Task: estimate the WC result for NaCl-type strontium selenide ((001) biaxial strain, ε = +2%).
Answer: hole mass (harmonic mean over directions) 0.411 m_e

Q: What does PBE give for TiCuRbN₂ in P4̄m2, #115?
A: The hole mass (harmonic mean over directions) is 1.455 m_e.

Task: estimate the PBEsol result for ordered Sc₀.₇₅In₀.₂₅N in R3̄m, #166 (+3.6% [11̄00] uniaxial strain, lateral dimensions fixed).
Answer: hole mass (harmonic mean over directions) 0.400 m_e

Q: What does r2SCAN give for boron trioxide in R3̄c, #167 ((0001) biaxial strain, ε = +2%) (remark: doubtful)?
A: The hole mass (harmonic mean over directions) is 1.959 m_e.